Formula, Theory, Remark, "Surface reaction energy ΔE, each adsorbate in its own cell [eV]"
elementary step cyclo[C(C)CHCHC(CC)CHCH]* → cyclo[C(C)CCHC(CC)CHCH]* + H* on the Ru(0001) surface, rev-vdW-DF2, not checked against measurements, 0.39